crystal & system & theory & remark & ¹⁷O quadrupole coupling constant (C_Q) [MHz] & η (EFG) \\
\hline
a-InGaZnO4 at a low density of 4.75 g/cm³ & O atom (neighbours Ga at 1.89 Å (which has 4 O), Zn at 2.00 Å (2 O), Zn at 2.13 Å (4 O), In at 2.21 Å (5 O); 2.5 Å from the defect) at an O vacancy (charge 0; the missing O was bonded to 2 In and 1 Zn; nearest metals Zn at 1.6 Å, In at 1.9 Å, In at 2.5 Å, Ga at 3.0 Å and Ga at 3.5 Å) & DFT-r2SCAN & such values missed their lab check; a learned potential made the glass & -3.09 & 0.34 \\